## monolayer H-terminated Si(111) (one H per top Si atom) after uptake of a further 6.9 H atoms per nm², reaction 1/2 H2(g) → H(surface), cell area 1.15 nm²
rev-vdW-DF2//r²SCAN+rVV10 results
remark: r2SCAN+rVV10 missed its lab check on metals; a rebuilt layer, which a real surface needn't reach
ΔEr averaged over the coverage interval starting at 5.2 nm⁻² and ending at this coverage: 0.21 eV

## a Se vacancy with added 2 F near the interface of amorphous Al2O3 on monolayer WSe2, 1.6 Å into the monolayer WSe2 from interface 1
HSE06+D3(BJ) results
remark: one site in one model; a metastable level; the passivant doesn't stay bonded at the defect; this method missed its lab check
ε(-2/-3) − E_VBM (monolayer WSe2): 1.53 eV

## Mo (space group Im-3m), cleavage through a sheet of Te on Mo sites in the (100) plane, 2.52 Te per nm² or 1 per 4 primitive cells of the plane, neutral cell, cut between atomic planes 1.58 Å apart
RPBE on rescaled r²SCAN geometries results
remark: not checked against measurements; may be of another magnetic state
W_sep(with Te) − W_sep(pure) per Te atom for rigid cleavage: -3.32 eV
rigid-block cohesive strength estimated at the separation of maximum traction in r2SCAN: 30.1 GPa
estimated change in peak cohesive stress (σ_max − σ_max,pure)/σ_max,pure at the r2SCAN peak-traction opening: -18.8 %

## clean (110)-oriented InP surface, C atom (bonded to 3 H and Si; one of 3 alike) of intact adsorbed SiMe3Cl, adsorbate coverage of 0.68 per nm²
PBEsol ΔSCF on r²SCAN+rVV10 geometries results
remark: not checked against measurements
C 1s CLS (ref.: C bonded to 3 H and 1 Si in gas-phase TMSCl): -0.32 eV